Computed values

Ba3ZnTaNbO9 (P3m1)
functional: MACE-MPA-0 (machine-learned potential)
GH: 58.26 GPa
VRH-averaged elastic modulus E: 152.0 GPa
C11: 220.9 GPa
C12: 87.57 GPa
C13: 76.49 GPa
C33: 240.6 GPa

LiFeHfSnO6 (R3)
functional: PET-OMat-S (machine-learned potential)
remark: not the ground state
GH: 66.00 GPa
VRH-averaged elastic modulus E: 169.8 GPa
C11: 240.9 GPa
C12: 103.1 GPa
C13: 73.64 GPa
C33: 213.7 GPa

HfMo2VO8 (C222)
functional: PET-OMat-S (machine-learned potential)
remark: not the ground state
GH: 31.25 GPa
VRH-averaged elastic modulus E: 88.42 GPa
Poisson's ratio (Voigt–Reuss–Hill average): 0.415
vL (polycrystal): 6.067 km/s
polycrystalline transverse sound velocity: 2.318 km/s
Debye temperature from elastic constants: 332.3 K

PtZn (Pmmn), on the lattice of PtAg
functional: PET-OMAD-S (machine-learned potential)
GH: 32.52 GPa
VRH-averaged elastic modulus E: 88.96 GPa
Poisson's ratio (Voigt–Reuss–Hill average): 0.368
vL (polycrystal): 3.367 km/s
polycrystalline transverse sound velocity: 1.540 km/s
Debye temperature from elastic constants: 206.0 K

TlRbLa2O4 (P-6m2)
functional: optB88-vdW
GH: 30.70 GPa
VRH-averaged elastic modulus E: 80.80 GPa
C11: 149.3 GPa
C12: 63.22 GPa
C13: 36.90 GPa

FrCrTe2 (R-3m)
functional: DFT-HSE06
GH: 20.59 GPa
VRH-averaged elastic modulus E: 51.04 GPa
C11: 62.68 GPa
C12: 14.80 GPa
C13: 18.70 GPa
C33: 64.29 GPa

Nb7W (I4/mmm)
functional: PET-OMat-S (machine-learned potential)
GH: 9.97 GPa
VRH-averaged elastic modulus E: 29.38 GPa
C11: 199.1 GPa
C12: 197.3 GPa
C13: 153.7 GPa
C33: 238.1 GPa

Hg3Zn2S5 (I-4m2)
functional: Stillinger-Weber (force field)
GH: 21.75 GPa
VRH-averaged elastic modulus E: 59.56 GPa
C11: 121.2 GPa
C12: 50.82 GPa
C13: 60.50 GPa
C33: 97.84 GPa

In3GaAs2Sb2 (Pm)
functional: MACE-MPA-0 (machine-learned potential)
GH: 19.28 GPa
VRH-averaged elastic modulus E: 50.57 GPa
Poisson's ratio (Voigt–Reuss–Hill average): 0.311
estimated Vickers hardness (empirical correlation): 2.912 GPa
vL (polycrystal): 3.639 km/s
polycrystalline transverse sound velocity: 1.905 km/s

ZrTaAu8 (P4/m)
functional: MACE-MPA-0 (machine-learned potential)
GH: 33.98 GPa
VRH-averaged elastic modulus E: 95.04 GPa
C11: 193.4 GPa
C12: 134.9 GPa
C13: 141.0 GPa
C33: 183.5 GPa

ordered ZnS0.125Se0.25Te0.625 (Pmm2)
functional: PET-OMAD-S+D3(BJ) (machine-learned potential)
GH: 25.31 GPa
VRH-averaged elastic modulus E: 66.52 GPa
Poisson's ratio (Voigt–Reuss–Hill average): 0.314
vL (polycrystal): 4.036 km/s
polycrystalline transverse sound velocity: 2.102 km/s
Debye temperature from elastic constants: 241.2 K

Cs2NaAlI6 (P-3m1)
functional: PET-OMat-S (machine-learned potential)
GH: 2.85 GPa
VRH-averaged elastic modulus E: 7.35 GPa
C11: 13.25 GPa
C12: 4.98 GPa
C13: 0.69 GPa
C33: 13.64 GPa

CoPt3Cu4 (C2/m)
functional: SevenNet-l3i5 (machine-learned potential)
GH: 59.50 GPa
VRH-averaged elastic modulus E: 162.6 GPa
Poisson's ratio (Voigt–Reuss–Hill average): 0.366
vL (polycrystal): 4.489 km/s
polycrystalline transverse sound velocity: 2.063 km/s
Debye temperature from elastic constants: 291.8 K

Sn2BO3Br (P321), on the lattice of Pb2BO3Br
functional: MACE-MPA-0 (machine-learned potential)
GH: 9.93 GPa
VRH-averaged elastic modulus E: 25.48 GPa
C11: 49.20 GPa
C12: 29.43 GPa
C13: 2.51 GPa
C33: 27.73 GPa

AlB4Sb3As2 (R3m)
functional: PET-MAD-S 1.6 (machine-learned potential)
GH: 58.89 GPa
VRH-averaged elastic modulus E: 145.7 GPa
C11: 163.6 GPa
C12: 37.57 GPa
C13: 57.98 GPa
C33: 208.8 GPa

ordered Ta0.5Nb0.5W3 (P4/mmm)
functional: PET-OMat-S (machine-learned potential)
GH: 107.3 GPa
VRH-averaged elastic modulus E: 283.9 GPa
C11: 405.0 GPa
C12: 208.7 GPa
C13: 184.3 GPa
C33: 430.7 GPa